Calculated properties

Q: What does r2SCAN-D4/SMD//B3LYP-D4 give for the silicon nitride wet-etch step in which aqueous H3O⁺ breaks the Si-N bond of the model cluster SiF3-N(SiH3)2 by acid hydrolysis (no added explicit water, 1 mol L⁻¹ etchant, associative reaction path) (remark: this method missed its lab check; with so few waters the barrier may be far off; ωB97M-V's Si-N barriers are far below those from measured etch rates)?
A: The Gibbs energy of activation at 25 °C taken as the largest increase from the reactants or any preceding minimum is 90.0 kJ/mol and the decadic logarithm of the Eyring–Polanyi rate per bond in s⁻¹ at 25 °C with etchant at 1 mol dm⁻³ is -3.0.

Task: estimate the PBE0-D3(BJ)/SMD//B3LYP-D4 result for the reaction of HCl with the germanium silicate model compound GeF3-OSi(OH)3 to break the Ge–O bond under aqueous conditions (associative route in 1 M pre-associated etchant with 3 extra explicit solvent waters) (remark: this method missed its lab check).
Answer: Gibbs energy of activation at 25 °C taken as the largest increase from the reactants or any preceding minimum 26.7 kJ/mol and log10 of the pseudo-first-order Eyring rate constant per bond in s⁻¹ at 25 °C and 1 mol/L preassociated etchant 8.1

Q: What does PBE0-D3(BJ)/SMD//B3LYP-D4 give for the aqueous cleavage of the Y-O bond of Y(OH)2(H2O)-OY(OH)2(H2O) (a cluster model of Y2O3) by H3PO4 (3 further explicit waters, etchant at 1 mol/L, a path on which the metal first binds the new group) (remark: this method missed its lab check; the metal has fewer neighbors than in many solids, so may react far more easily than its film; the metal may hold too few waters; ωB97M-V's barriers on metals are below measured ones; forms with a further bridge, which can be much lower, were left out)?
A: The ΔG‡(25 °C, largest rise from reactants or any earlier minimum, incl. off-path) is 53.3 kJ/mol and the decadic logarithm of the Eyring–Polanyi rate per bond in s⁻¹ at 25 °C with etchant at 1 mol dm⁻³ is 3.4.

Q: What does ωB97M-V/SMD//B3LYP-D4 give for the aqueous cleavage of the Si-N bond of Si(SiH3)(NH2)2-NHSiH3 (a cluster model of silicon-rich nitride) by HF with H3O⁺ (3 further explicit waters, etchant at 1 mol/L, its parts already together, an alternative to the lowest path found, associative path) (remark: this method missed its lab check; rough, as a constrained structure stands in for a saddle; ωB97M-V's Si-N barriers are far below those from measured etch rates)?
A: The Gibbs energy of activation at 25 °C taken as the largest increase from the reactants or any preceding minimum is 46.4 kJ/mol.

Q: What does ωB97M-V/SMD//B3LYP-D4 give for the aqueous oxidation of the Ge-Si bond of GeH2(SiH3)-SiH3 (a cluster model of SiGe) by H2O2 (4 further explicit waters, etchant at 1 mol/L, multistep oxidation) (remark: this method missed its lab check; ωB97M-V's barriers for Ge and SiGe are far above those from measured etch rates)?
A: The Gibbs energy of activation at 25 °C taken as the largest increase from the reactants or any preceding minimum is 120.1 kJ/mol, the decadic logarithm of the Eyring–Polanyi rate per bond in s⁻¹ at 25 °C with etchant at 1 mol dm⁻³ is -8.2 and the log_10 of the second-order transition-state theory rate constant per bond in M⁻¹ s⁻¹ (25 °C, dilute limit) is -8.2.

Q: What does LC-ωPBE-D3(BJ)/SMD//B3LYP-D4 give for HF-assisted hydrolysis of the Si-Br bond of SiH2(SiH3)-Br (cluster model of halogen-etched Si) in water (1 M etchant, 3 more waters treated explicitly, associative channel) (remark: this method missed its lab check; another of the molecules may react from a side branch more easily; rough, as its top isn't a saddle)?
A: The Gibbs energy of activation at 25 °C taken as the largest increase from the reactants or any preceding minimum is 31.6 kJ/mol and the decadic logarithm of the Eyring–Polanyi rate per bond in s⁻¹ at 25 °C with etchant at 1 mol dm⁻³ is 7.3.

Q: What does ωB97M-V/C-PCM//B3LYP-D4 give for Ge–Ge bond scission in the Ge model cluster GeH2(GeH3)–GeH3 by F⁻(aq) (2 added explicit waters, c(etchant) = 1 mol/L, direct no-adduct path instead of the lowest path located) (remark: this method missed its lab check; rough, as a constrained structure stands in for a saddle; ωB97M-V's barriers for Ge and SiGe are far above those from measured etch rates)?
A: The Gibbs energy of activation at 25 °C taken as the largest increase from the reactants or any preceding minimum is 133.5 kJ/mol.

Task: estimate the LC-ωPBE-D3(BJ)/SMD//B3LYP-D4 result for HF attack on SiH3-Cl with Si–Cl cleavage in water (1 M etchant, 3 more waters treated explicitly, associative channel) (remark: this method missed its lab check).
Answer: Gibbs energy of activation at 25 °C taken as the largest increase from the reactants or any preceding minimum 28.1 kJ/mol and decadic logarithm of the Eyring–Polanyi rate per bond in s⁻¹ at 25 °C with etchant at 1 mol dm⁻³ 7.9

Q: What does r2SCAN-D4/SMD//B3LYP-D4 give for the oxidation of Si(GeH3)(OH)F–GeH3 (SiGe model cluster) at the Si–Ge bond by CH3COOOH(aq) (explicit solvation by 3 extra H2O, etchant conc. 1 M, nonconcerted oxidation, alternate mechanism to the lowest found) (remark: this method missed its lab check; ωB97M-V's barriers for Ge and SiGe are far above those from measured etch rates)?
A: The Gibbs energy of activation at 25 °C taken as the largest increase from the reactants or any preceding minimum is 35.2 kJ/mol.

Q: What does DLPNO-CCSD(T)/CBS//B3LYP-D4 plus ωB97M-V/SMD solvation give for Si-Si bond cleavage in SiF3-SiH2SiH3 (a cluster model of silicon) by OH⁻ in aqueous solution (1 M etchant, 3 more waters treated explicitly, associative channel) (remark: this method missed its lab check)?
A: The Gibbs energy of activation at 25 °C taken as the largest increase from the reactants or any preceding minimum is 63.6 kJ/mol and the decadic logarithm of the Eyring–Polanyi rate per bond in s⁻¹ at 25 °C with etchant at 1 mol dm⁻³ is 1.6.

Q: What does ωB97M-V/C-PCM//B3LYP-D4 give for the aqueous cleavage of the Si-O bond of Si(CH3)2(OH)-OSiH3 (a cluster model of a low-k organosilicate) by HF with HCl (3 further explicit waters, etchant at 1 mol/L, its parts already together, associative path) (remark: this method missed its lab check)?
A: The Gibbs energy of activation at 25 °C taken as the largest increase from the reactants or any preceding minimum is 65.2 kJ/mol and the log10 of the pseudo-first-order Eyring rate constant per bond in s⁻¹ at 25 °C and 1 mol/L preassociated etchant is 1.4.

Q: What does r2SCAN-D4/SMD//B3LYP-D4 give for the aqueous-phase oxidation of SiHF-Si at its Si-Si bond (edge site, H-passivated Si10 cluster, (100) model) by H2O2 with HF (extra explicit H2O: 3, etchant: 1 M and preassociated, oxidation: multistep) (remark: this method missed its lab check)?
A: The Gibbs energy of activation at 25 °C taken as the largest increase from the reactants or any preceding minimum is 45.2 kJ/mol and the log10 of the pseudo-first-order Eyring rate constant per bond in s⁻¹ at 25 °C and 1 mol/L preassociated etchant is 4.9.

Task: estimate the ωB97M-V/C-PCM//B3LYP-D4 result for Si-N bond breaking by H2O (aqueous, Si3N4 cluster model SiF3-NHSiH3) (no added explicit water, 1 mol L⁻¹ etchant, associative reaction path) (remark: this method missed its lab check; ωB97M-V's Si-N barriers are far below those from measured etch rates).
Answer: Gibbs energy of activation at 25 °C taken as the largest increase from the reactants or any preceding minimum 103.8 kJ/mol and log10 k (Eyring, per bond, k in s⁻¹, 25 °C, pure water) -5.4

Q: What does ωB97M-V/SMD//B3LYP-D4 give for Ge–Ge bond scission in the Ge model cluster Ge(GeH3)(OH)2–GeH3 by F⁻(aq) (no added explicit water, 1 mol L⁻¹ etchant, associative reaction path) (remark: this method missed its lab check; with so few waters the barrier may be far off; ωB97M-V's barriers for Ge and SiGe are far above those from measured etch rates)?
A: The Gibbs energy of activation at 25 °C taken as the largest increase from the reactants or any preceding minimum is 71.8 kJ/mol, the decadic logarithm of the Eyring–Polanyi rate per bond in s⁻¹ at 25 °C with etchant at 1 mol dm⁻³ is 0.2 and the log_10 of the second-order transition-state theory rate constant per bond in M⁻¹ s⁻¹ (25 °C, dilute limit) is 4.7.

Task: estimate the PBE0-D3(BJ)/SMD//B3LYP-D4 result for the aqueous cleavage of the Ti-N bond of Ti(OOH)(OH)2-NHTi(OH)3 (a cluster model of titanium nitride in peroxide) by HCl (with 3 extra explicit solvent waters and 1 molar etchant (already assembled), an alternative to the lowest-lying pathway found, new ligand first attaches to the metal center) (remark: this method missed its lab check; rough, as a constrained structure stands in for a saddle; the metal has fewer neighbors than in many solids, so may react far more easily than its film; the metal may hold too few waters; ωB97M-V's barriers on metals are below measured ones; forms with a further bridge, which can be much lower, were left out).
Answer: Gibbs energy of activation at 25 °C taken as the largest increase from the reactants or any preceding minimum 69.3 kJ/mol

Task: estimate the ωB97M-V/C-PCM//B3LYP-D4 result for Ge-H cleavage, Ge(SiH3)3-H cluster for SiGe, OH⁻ with N(CH3)4⁺, aqueous (3 additional explicit waters, 1 M preassociated etchant, second alternative path, associative mechanism) (remark: this method missed its lab check; ωB97M-V's barriers for Ge and SiGe are far above those from measured etch rates).
Answer: Gibbs energy of activation at 25 °C taken as the largest increase from the reactants or any preceding minimum 127.7 kJ/mol